Simulation summary

r2SCAN+rVV10 gives Rb2BaSn2Te4 [C2/m] a mean Bader charge on rubidium atoms of 0.79 e, a mean Bader charge on barium atoms of 1.38 e, a mean Bader charge on tin atoms of 0.51 e and a mean Bader charge on tellurium atoms of -0.99 e.
r2SCAN predicts that CaAlIO6 [P-31c] has a mean Bader charge on calcium atoms of 1.69 e, a mean Bader charge on aluminum atoms of 2.59 e, a mean Bader charge on iodine atoms of 3.67 e and a mean Bader charge on oxygen atoms of -1.32 e.
r2SCAN gives Ti4VRh3 [I4/mmm] a mean Bader charge on titanium atoms of 1.28 e, a mean Bader charge on vanadium atoms of -0.08 e and a mean Bader charge on rhodium atoms of -1.67 e.
r2SCAN+U gives Bi2NiInO6 [Pc] a mean Bader charge on bismuth atoms of 2.03 e, a mean Bader charge on nickel atoms of 1.35 e, a mean Bader charge on indium atoms of 1.93 e and a mean Bader charge on oxygen atoms of -1.22 e.
r2SCAN+U gives SrFe12O19 [P63/mmc] a mean Bader charge on strontium atoms of 1.67 e, a mean Bader charge on iron atoms of 1.89 e and a mean Bader charge on oxygen atoms of -1.28 e.
r2SCAN+U predicts that Co2CrTi3(PO4)6 [R3] has a mean Bader charge on cobalt atoms of 1.52 e, a mean Bader charge on chromium atoms of 2.02 e, a mean Bader charge on titanium atoms of 2.38 e, a mean Bader charge on phosphorus atoms of 3.91 e and a mean Bader charge on oxygen atoms of -1.48 e.
r2SCAN gives Ag5BiS4 [Pmmn] a mean Bader charge on silver atoms of 0.38 e, a mean Bader charge on bismuth atoms of 1.22 e and a mean Bader charge on sulfur atoms of -0.78 e.
r2SCAN predicts that Ce8Gd2O19 [P-4m2] has a mean Bader charge on cerium atoms of 2.40 e, a mean Bader charge on gadolinium atoms of 2.10 e and a mean Bader charge on oxygen atoms of -1.23 e.
r2SCAN predicts that KC3O4N3 [C2/m] has a mean Bader charge on potassium atoms of 0.91 e, a mean Bader charge on carbon atoms of 0.64 e, a mean Bader charge on oxygen atoms of -0.53 e and a mean Bader charge on nitrogen atoms of -0.23 e.
r2SCAN predicts that La2Zn3Ga4Sn [P-4m2] has a mean Bader charge on lanthanum atoms of 1.46 e, a mean Bader charge on zinc atoms of -0.27 e, a mean Bader charge on gallium atoms of -0.44 e and a mean Bader charge on tin atoms of -0.33 e.
r2SCAN predicts that Sr2Rh4ZnAs3 [P-4m2] has a mean Bader charge on strontium atoms of 1.39 e, a mean Bader charge on rhodium atoms of -0.52 e, a mean Bader charge on zinc atoms of 0.31 e and a mean Bader charge on arsenic atoms of -0.34 e.
r2SCAN gives MnCo2CuN [P4/mmm] a mean Bader charge on manganese atoms of 0.92 e, a mean Bader charge on cobalt atoms of 0.43 e, a mean Bader charge on copper atoms of -0.29 e and a mean Bader charge on nitrogen atoms of -1.48 e.